At the PBEsol level, the neutral O vacancy (V_O) (site 6 of 8) in MgGeNb2O8 (space group Cm) (36 atoms/cell) shows a computed largest Eg near the Fermi energy of 1.987 eV and a computed E_gap (HOMO-LUMO) of 1.987 eV.
At the r²SCAN level, a neutral Si antisite on the Co site (Si_Co) in SrCoSi (space group P4/nmm) (24 atoms/cell) shows a mean outward displacement of first-shell atoms from the defect site of 0.146 angstrom and a largest atomic shift in the host crystal of 0.164 angstrom.
According to PBEsol, a neutral Cu antisite on the Li site (Cu_Li) in Li2Cu2TeO6 (space group C2/m) (33 atoms/cell) has a total spin moment ms of the cell of 0.000 Bohr magnetons and a max. atomic spin moment ms of 0.548 Bohr magnetons.
At the HSE06 level, VRhNi2 (space group P4/mmm) shows a volume per atom of 11.7 Å^3/atom.
At the EAM (force field) level, δ-Ni2Al3 shows a volume per atom of 15.7 Å^3/atom.
At the r2SCAN+D4 level, a Cl dopant on a Se site (Cl_Se) in BaAg2SiSe2Te2 (space group Fmm2) (1 out of 8) shows a computed largest Eg near the Fermi energy of 0.541 eV and a computed E_gap (HOMO-LUMO) of 0.000 eV.
At the r²SCAN level, ordered InP0.8Sb0.2(010) (space group Cm) (6.4 Å thick film) shows a computed bandgap of 0.80 eV.
According to r²SCAN, a Ti dopant on a Ta site (Ti_Ta) in Ta2Nb2CrC5 (space group R-3m) (1 out of 8) has a N(E) within ~0.4 eV of EF of 0.289 states/eV per atom, a spin polarisation of the electronic states near the Fermi level of 1.71 %, a total spin moment ms of the cell of 8.985 Bohr magnetons and a max. atomic spin moment ms of 2.268 Bohr magnetons.